First-principles data

1. atomic N on the Al/Rh-terminated RhAl(110) surface, 1.3 N atoms/nm², most stable site: rev-vdW-DF2 vibrational frequency of N in the fixed host (lowest of three modes) 236 cm⁻¹, vibrational frequency of N in the fixed host (middle of three modes) 315 cm⁻¹, vibrational frequency of N in the fixed host (highest of three modes) 751 cm⁻¹
2. transition state for diffusion of N into the Si-terminated MnP-type RhSi(011) surface, axes b < a < c, the most weakly bound atom of an adsorbed layer of 5.1 N atoms/nm² (4 per cell), with the others left on the surface, between its most stable site on the surface and that up to 2.15 Å deep: rev-vdW-DF2 (remark: the saddle leads to a state with another adatom moved) vibrational frequency of N in the fixed host (lower of two modes across the path) 403 cm⁻¹, vibrational frequency of N in the fixed host (higher of two modes across the path) 480 cm⁻¹
3. transition state for diffusion of N into the Si-terminated hexagonal MoSi2(10-11) surface, 9.8 nitrogen adatoms per square nanometer (7 per cell), all left on the surface but the most weakly bound, which is between its best surface site and its best buried site no deeper than 2.15 Å: rev-vdW-DF2 (remark: the layer reconstructs the surface, and other reconstructions may be lower; a whole plane shifted sideways, so it may depend on the slab's size; the highest saddle may be that of a move along the surface; rough, as the saddle is mainly a motion of other atoms) vibrational frequency of N in the fixed host (lower of two modes across the path) 487 cm⁻¹, vibrational frequency of N in the fixed host (higher of two modes across the path) 737 cm⁻¹
4. saddle point for N migration into the Al-terminated (100) surface of RuAl, 5.6 nitrogen adatoms per square nanometer (4 per cell), all left on the surface but the most weakly bound, which is between its best surface site and its best buried site no deeper than 2.15 Å: rev-vdW-DF2 (remark: the saddle leads to a state with another adatom moved) vibrational frequency of N in the fixed host (lower of two modes across the path) 463 cm⁻¹
5. subsurface nitrogen occupying an interstitial position in Si-terminated ZrSi2(021), axes c < a < b, the most weakly bound atom of an adsorbed layer of 9.8 N atoms/nm² (6 per cell), with the others left on the surface, most stable site 2.58 to 5.16 Å deep: rev-vdW-DF2 (remark: the layer reconstructs the surface, and other reconstructions may be lower) vibrational frequency of N in the fixed host (lowest of three modes) 451 cm⁻¹, vibrational frequency of N in the fixed host (middle of three modes) 530 cm⁻¹, vibrational frequency of N in the fixed host (highest of three modes) 557 cm⁻¹
6. an extra N atom in amorphous TiN, in one cell, at the most stable site, with nearby atoms Ti 1.89, Ti 1.96, Ti 1.98, Ti 1.98 Å away: r2SCAN (remark: a learned potential made the glass) vibrational frequency of N in the fixed host (lowest of three modes) 377 cm⁻¹, vibrational frequency of N in the fixed host (middle of three modes) 648 cm⁻¹, vibrational frequency of N in the fixed host (highest of three modes) 713 cm⁻¹